{"formula": "the reaction CH2CCCH2CHC* + O* → CH2CCCHCHC* + OH* on Ir(211)", "xc": "harmonic transition-state theory on RPBE//rev-vdW-DF2", "log10 of the forward rate constant in s⁻¹ (200 °C, per site at unit coverages)": -3.5, "log10 of the forward rate constant in s⁻¹ (300 °C, per site at unit coverages)": -0.7, "log10 of the forward rate constant in s⁻¹ (400 °C, per site at unit coverages)": 1.3, "log10 of the backward rate constant in s⁻¹ (300 °C, per site at unit coverages)": 0.7}
{"formula": "surface-mediated loss of the CH3CH(CH2)NC(CH3)NCH(CH3)CH3 ligand, Co(CH3CH(CH2)NC(CH3)NCH(CH3)CH3)* → Co* + CH3CH(CH2)NC(CH3)NCH(CH3)CH3*, on Al/Co-terminated CoAl(110)", "xc": "harmonic transition-state theory on r2SCAN+rVV10//rev-vdW-DF2", "remark": "the same calculation in rev-vdW-DF2 missed its lab check on barriers; the energy of spin polarization is rev-vdW-DF2's; the program warned about an electronic state; may be too high, as its change with spin is borrowed; the barrier may be far too high, as the path may not begin at the reactant's lowest pose; DFT didn't follow the whole path; the slab's lower magnetic state isn't used", "log10 of the forward rate constant in s⁻¹ (200 °C)": 4.5, "log10 of the forward rate constant in s⁻¹ (300 °C)": 6.0, "log10 of the forward rate constant in s⁻¹ (400 °C)": 7.0, "log10 of the backward rate constant in s⁻¹ (300 °C, per site at unit coverages)": 2.2}
{"formula": "chain-C6(ad) → CCCC(ad) + C2(ad) on the Si termination of NiSi2(111)", "case": "chain-C6: a chain of bare carbon atoms", "xc": "harmonic transition-state theory on rev-vdW-DF2", "remark": "this method missed its lab check on barriers; the surface itself rearranges", "log10 of the forward rate constant in s⁻¹ (200 °C)": -4.8, "log10 of the forward rate constant in s⁻¹ (300 °C)": -1.4, "log10 of the forward rate constant in s⁻¹ (400 °C)": 0.9, "log10 of the backward rate constant in s⁻¹ (300 °C, per site at unit coverages)": 7.4}
{"formula": "the reaction CH3CH2CH3* → CH3CH2CH2* + H* on Mo(321)", "xc": "harmonic transition-state theory on RPBE//rev-vdW-DF2", "remark": "the reactant is unbound in this method, so this means little", "log10 of the forward rate constant in s⁻¹ (200 °C)": 7.4, "log10 of the forward rate constant in s⁻¹ (300 °C)": 8.3, "log10 of the forward rate constant in s⁻¹ (400 °C)": 9.0}
{"formula": "dissociation of adsorbed HCOOH into adsorbed COOH and H on Rh(111)", "xc": "harmonic transition-state theory on r2SCAN+rVV10//rev-vdW-DF2", "remark": "the same calculation in rev-vdW-DF2 missed its lab check on barriers; the saddle is mainly another motion than the bond's breaking; the slab's lower magnetic state isn't used", "log10 of the forward rate constant in s⁻¹ (200 °C)": 8.8, "log10 of the forward rate constant in s⁻¹ (300 °C)": 9.5, "log10 of the forward rate constant in s⁻¹ (400 °C)": 9.9, "log10 of the backward rate constant in s⁻¹ (300 °C, per site at unit coverages)": 2.7, "log10 of the reaction probability per collision from the gas (300 °C)": 0.0}
{"formula": "dissociation of adsorbed CF2O into adsorbed CF2 and O on Ru(0001)", "xc": "harmonic transition-state theory on RPBE//rev-vdW-DF2", "log10 of the forward rate constant in s⁻¹ (200 °C)": 5.8, "log10 of the forward rate constant in s⁻¹ (300 °C)": 7.1, "log10 of the forward rate constant in s⁻¹ (400 °C)": 8.0, "log10 of the backward rate constant in s⁻¹ (300 °C, per site at unit coverages)": 2.8, "log10 of the reaction probability per collision from the gas (300 °C)": -10.3}
{"formula": "dissociation of adsorbed SiHF3 into adsorbed SiHF2 and F on W(110)", "xc": "harmonic transition-state theory on optB88-vdW//rev-vdW-DF2", "remark": "the same calculation in rev-vdW-DF2 missed its lab check on barriers; it probably has a faster way to split; the saddle is mainly another motion than the bond's breaking", "log10 of the forward rate constant in s⁻¹ (200 °C)": 8.4, "log10 of the forward rate constant in s⁻¹ (300 °C)": 8.9, "log10 of the forward rate constant in s⁻¹ (400 °C)": 9.3, "log10 of the backward rate constant in s⁻¹ (300 °C, per site at unit coverages)": 0.4, "log10 of the reaction probability per collision from the gas (300 °C)": -4.0}
{"formula": "CHNH* dissociation to HCN* + H* over Si-terminated HfSi(210) (lattice constants b < c < a)", "xc": "harmonic transition-state theory on r2SCAN+rVV10//rev-vdW-DF2", "remark": "the same calculation in rev-vdW-DF2 missed its lab check on barriers", "log10 of the forward rate constant in s⁻¹ (200 °C)": 0.2, "log10 of the forward rate constant in s⁻¹ (300 °C)": 2.6, "log10 of the forward rate constant in s⁻¹ (400 °C)": 4.2, "log10 of the backward rate constant in s⁻¹ (300 °C, per site at unit coverages)": 2.8}
{"formula": "reaction Ti(CH3CH(CH3)O)3(NH3)* → Ti(CH3CH(CH3)OH)(CH3CH(CH3)O)2(NH2)* on N/Ti-terminated TiN(100)", "xc": "harmonic transition-state theory on r2SCAN+rVV10//rev-vdW-DF2", "remark": "the same calculation in rev-vdW-DF2 missed its lab check on barriers", "log10 of the forward rate constant in s⁻¹ (200 °C)": 4.4, "log10 of the forward rate constant in s⁻¹ (300 °C)": 5.8, "log10 of the forward rate constant in s⁻¹ (400 °C)": 6.9, "log10 of the backward rate constant in s⁻¹ (300 °C)": 10.4}
{"formula": "the reaction SiH3N(C(CH3)(NCH3))(CH3)* → Me-amd* + SiH3* on Sc/Si-terminated ScSi(010) (axes c < a < b)", "case": "Me-amd: N,N'-dimethylacetamidinate", "xc": "harmonic transition-state theory on optB88-vdW//rev-vdW-DF2", "remark": "the same calculation in rev-vdW-DF2 missed its lab check on barriers; it probably has a faster way to split", "log10 of the forward rate constant in s⁻¹ (200 °C)": 12.1, "log10 of the forward rate constant in s⁻¹ (300 °C)": 12.4, "log10 of the forward rate constant in s⁻¹ (400 °C)": 12.6, "log10 of the reaction probability per collision from the gas (300 °C)": 0.0}
{"formula": "Al(CH3CH(CH2)CH3)F2* → AlF2* + CH3CH(CH2)CH3* on the Al-terminated Al3Ti(110) surface", "xc": "harmonic transition-state theory on RPBE//rev-vdW-DF2", "remark": "an earlier saddle may be higher; no saddle was found on the path", "log10 of the forward rate constant in s⁻¹ (200 °C)": 8.1, "log10 of the forward rate constant in s⁻¹ (300 °C)": 9.2, "log10 of the forward rate constant in s⁻¹ (400 °C)": 9.9, "log10 of the backward rate constant in s⁻¹ (300 °C, per site at unit coverages)": 11.9, "log10 of the reaction probability per collision from the gas (300 °C)": -0.3}
{"formula": "the reaction cyclo[C(CH2CH3)(SiCl3)CHCHCHCH]* → cyclo[C(CH2CH3)(SiCl2)CHCHCHCH]* + Cl* on Ru/Si-terminated CsCl-type RuSi(110)", "xc": "harmonic transition-state theory on optB88-vdW//rev-vdW-DF2", "remark": "the same calculation in rev-vdW-DF2 missed its lab check on barriers", "log10 of the forward rate constant in s⁻¹ (200 °C)": 4.4, "log10 of the forward rate constant in s⁻¹ (300 °C)": 5.7, "log10 of the forward rate constant in s⁻¹ (400 °C)": 6.6, "log10 of the backward rate constant in s⁻¹ (300 °C, per site at unit coverages)": -3.0, "log10 of the reaction probability per collision from the gas (300 °C)": -5.9}
{"formula": "the reaction SiCl2I2* → SiClI2* + Cl* on Si-terminated MnP-type RhSi(011) (axes b < a < c)", "xc": "harmonic transition-state theory on r2SCAN+rVV10//rev-vdW-DF2", "remark": "the same calculation in rev-vdW-DF2 missed its lab check on barriers; a reactant or product has no intact minimum; further bonds break past the saddle", "log10 of the forward rate constant in s⁻¹ (200 °C)": 8.5, "log10 of the forward rate constant in s⁻¹ (300 °C)": 9.3, "log10 of the forward rate constant in s⁻¹ (400 °C)": 9.8, "log10 of the reaction probability per collision from the gas (300 °C)": -0.4}
{"formula": "CH3CH(CH3)NCHCHNC(CH)CH3* → CH3C(CH)NCHCHNC(CH3)CH3* + H* on Al/Ni-terminated NiAl(110)", "xc": "harmonic transition-state theory on RPBE//rev-vdW-DF2", "log10 of the forward rate constant in s⁻¹ (200 °C)": 2.4, "log10 of the forward rate constant in s⁻¹ (300 °C)": 4.3, "log10 of the forward rate constant in s⁻¹ (400 °C)": 5.6, "log10 of the backward rate constant in s⁻¹ (300 °C, per site at unit coverages)": 3.5}
{"formula": "reaction Ni(dmap)2* → Ni(dmap)* + dmap* on Ni-terminated δ-Ni2Si(100) (axes b < a < c)", "case": "dmap: 1-dimethylamino-2-propoxide", "xc": "harmonic transition-state theory on r2SCAN+rVV10//rev-vdW-DF2", "remark": "the same calculation in rev-vdW-DF2 missed its lab check on barriers; DFT didn't follow the whole path", "log10 of the forward rate constant in s⁻¹ (200 °C)": 7.2, "log10 of the forward rate constant in s⁻¹ (300 °C)": 8.3, "log10 of the forward rate constant in s⁻¹ (400 °C)": 9.1, "log10 of the backward rate constant in s⁻¹ (300 °C, per site at unit coverages)": -6.1, "log10 of the reaction probability per collision from the gas (300 °C)": 0.0}
{"formula": "SiH2F* → SiHF* + H* on the Si-terminated Mo5Si3(110) surface", "xc": "harmonic transition-state theory on rev-vdW-DF2", "remark": "this method missed its lab check on barriers; the barrier may be too low, as DFT didn't follow the whole path", "log10 of the forward rate constant in s⁻¹ (200 °C)": 6.3, "log10 of the forward rate constant in s⁻¹ (300 °C)": 7.4, "log10 of the forward rate constant in s⁻¹ (400 °C)": 8.2, "log10 of the backward rate constant in s⁻¹ (300 °C, per site at unit coverages)": 6.7}
{"formula": "dissociation of SiBr2I* into SiBr2* and I* on Si-terminated hexagonal MoSi2(10-11)", "xc": "harmonic transition-state theory on optB88-vdW//rev-vdW-DF2", "remark": "the same calculation in rev-vdW-DF2 missed its lab check on barriers; the surface itself rearranges", "log10 of the forward rate constant in s⁻¹ (200 °C)": 11.8, "log10 of the forward rate constant in s⁻¹ (300 °C)": 12.0, "log10 of the forward rate constant in s⁻¹ (400 °C)": 12.1, "log10 of the backward rate constant in s⁻¹ (300 °C, per site at unit coverages)": 4.9}
{"formula": "the reaction Zn(C2H5)* → Zn* + C2H5* on Co(0001)", "xc": "harmonic transition-state theory on optB88-vdW//rev-vdW-DF2", "remark": "the same calculation in rev-vdW-DF2 missed its lab check on barriers", "log10 of the forward rate constant in s⁻¹ (200 °C)": 3.6, "log10 of the forward rate constant in s⁻¹ (300 °C)": 5.0, "log10 of the forward rate constant in s⁻¹ (400 °C)": 6.0, "log10 of the backward rate constant in s⁻¹ (300 °C, per site at unit coverages)": 6.2}
{"formula": "SiHCl3_ads → SiHCl2_ads + Cl_ads on silicon-terminated TiSi2(111) with the C54 structure", "xc": "harmonic transition-state theory on RPBE//rev-vdW-DF2", "remark": "an adsorbed state has a lower form, perhaps behind a barrier; a pose with a barely broken bond is lower; a lower path, on which other bonds change too, may exist; the reactant is unbound in this method, so this means little", "log10 of the forward rate constant in s⁻¹ (200 °C)": 1.7, "log10 of the forward rate constant in s⁻¹ (300 °C)": 3.5, "log10 of the forward rate constant in s⁻¹ (400 °C)": 4.8}
{"formula": "the reaction Al(CH3CH(CH2)CH3)3* → Al(CH3CH(CH2)CH3)2* + CH3CH(CH2)CH3* on Al-terminated γ-TiAl(110)", "xc": "harmonic transition-state theory on rev-vdW-DF2", "remark": "this method missed its lab check on barriers", "log10 of the forward rate constant in s⁻¹ (200 °C)": 12.8, "log10 of the forward rate constant in s⁻¹ (300 °C)": 12.9, "log10 of the forward rate constant in s⁻¹ (400 °C)": 12.9, "log10 of the backward rate constant in s⁻¹ (300 °C, per site at unit coverages)": 8.0, "log10 of the reaction probability per collision from the gas (300 °C)": 0.0}
{"formula": "reaction Ru(Me-amd)* → Ru* + Me-amd* on Al-terminated RuAl(100)", "case": "Me-amd: N,N'-dimethylacetamidinate", "xc": "harmonic transition-state theory on RPBE//rev-vdW-DF2", "log10 of the forward rate constant in s⁻¹ (200 °C)": 5.9, "log10 of the forward rate constant in s⁻¹ (300 °C)": 6.9, "log10 of the forward rate constant in s⁻¹ (400 °C)": 7.6, "log10 of the backward rate constant in s⁻¹ (300 °C, per site at unit coverages)": -3.2}
{"formula": "surface reaction PtO(ads) → Pt(ads) + O(ads) on Pt(111)", "xc": "harmonic transition-state theory on rev-vdW-DF2", "remark": "this method missed its lab check on barriers; the barrier may be far too high, as the path may not begin at the reactant's lowest pose", "log10 of the forward rate constant in s⁻¹ (200 °C)": 3.6, "log10 of the forward rate constant in s⁻¹ (300 °C)": 5.1, "log10 of the forward rate constant in s⁻¹ (400 °C)": 6.2, "log10 of the backward rate constant in s⁻¹ (300 °C, per site at unit coverages)": 6.2}
{"formula": "the reaction Mo(HCl)(NH)Cl3* → Mo(NH)Cl3* + HCl* on Mo/N-terminated β-Mo2N(001)", "xc": "harmonic transition-state theory on rev-vdW-DF2", "remark": "this method missed its lab check on barriers; only an estimate, as no saddle converged", "log10 of the forward rate constant in s⁻¹ (200 °C)": 8.7, "log10 of the forward rate constant in s⁻¹ (300 °C)": 9.4, "log10 of the forward rate constant in s⁻¹ (400 °C)": 10.0}
{"formula": "AlHBr* → AlH* + Br* on the Al-terminated Al3Ta(110) surface", "xc": "harmonic transition-state theory on r2SCAN+rVV10//rev-vdW-DF2", "remark": "the same calculation in rev-vdW-DF2 missed its lab check on barriers", "log10 of the forward rate constant in s⁻¹ (200 °C)": 6.4, "log10 of the forward rate constant in s⁻¹ (300 °C)": 7.4, "log10 of the forward rate constant in s⁻¹ (400 °C)": 8.2, "log10 of the backward rate constant in s⁻¹ (300 °C, per site at unit coverages)": 12.1}